Q: What does r2SCAN give for grain-boundary diffusion of Si along the (10-12)[1-210] symmetric tilt boundary of hcp Ru (remark: this method missed its lab check)?
A: The energy difference between substitutional Si and the most stable state of Si there is 0.00 eV, the energy of the Si_Ru–V_Ru pair relative to the most stable Si state there is 1.21 eV and the energy difference between the Si interstitial or interstitialcy and the most stable state of Si there is 2.83 eV.

Q: What does RPBE give for intergranular diffusion of Si along the Σ5 (210)[001] symmetrical tilt boundary in fcc Al (remark: the same calculation in r2SCAN missed its lab check)?
A: The energy difference between substitutional Si and the most stable state of Si there is 0.02 eV, the energy of the Si_Al–V_Al pair relative to the most stable Si state there is 0.40 eV and the energy difference between the Si interstitial or interstitialcy and the most stable state of Si there is 0.00 eV.

Q: What does RPBE give for silicon interfacial diffusion at the coincidence-lattice interface of Cu(111) against Ru(0001) (surface cell ratio 13:12, misorientation 16.1°, Ru strain ε1 = -2.7%, ε2 = -2.7%) (remark: the same calculation in r2SCAN missed its lab check; an idealized interface)?
A: The energy difference between substitutional Si and the most stable state of Si there is 0.00 eV, the energy of the Si_Cu–V_Cu pair relative to the most stable Si state there is 0.67 eV and the energy difference between the Si interstitial or interstitialcy and the most stable state of Si there is 0.95 eV.

Q: What does r2SCAN give for Si diffusion along the coincidence interface of Cu(111) with Si-terminated 3C-SiC(111) (13:9 coincidence cell, rotation angle 13.9°, SiC strained by -1.4% and -1.4%) (remark: this method missed its lab check; an idealized interface)?
A: The energy difference between substitutional Si and the most stable state of Si there is 0.00 eV, the energy of the Si_Cu–V_Cu pair relative to the most stable Si state there is 1.02 eV and the energy difference between the Si interstitial or interstitialcy and the most stable state of Si there is 2.16 eV.